First-principles data

r2SCAN+rVV10 run on carbon-doped oxide (SiCOH) with one CH3 for every three Si (amorphous Si₃₀C₁₀O₅₅H₃₀ model), reaction Si-CH3 + H2S → Si-SH + CH4 of one molecule with one Si-CH3 bond, at one 1.84 Å bond picked for a low product, with the attacked Si bonded to 3 O and 1 C, and the leaving C to 3 H and 1 Si at angles of 110°, 111° and 112° to the bond, in the product (remark: the glass is a bond-switching model) finished: distance from the attacked Si to the molecule's S = 2.11 Å
r2SCAN+rVV10 run on organosilica glass (SiCOH) with equimolar CH3 and Si (model composition Si₂₂C₂₂O₃₃H₆₆), reaction Si-CH3 + H2S → Si-SH + CH4 of one molecule with one Si-CH3 bond, at one 1.85 Å bond picked for a low product, with the attacked Si bonded to 2 O and 2 C, and the leaving C to 3 H and 1 Si at angles of 111°, 111° and 112° to the bond, in the product (remark: the glass is a bond-switching model) finished: distance from the attacked Si to the molecule's S = 2.15 Å